Computed values

When SiGe (space group P21) (-3% uniaxial strain along [100]) is calculated with PET-MAD-S 1.6 (machine-learned potential), the energy relative to the unstrained cell is 9.160 meV/atom and the uniaxial stress, positive in tension is -5.053 GPa.
We ran HSE03 on Hf2InC (space group R3m) and found that its volume is 17.7 Å³ per atom.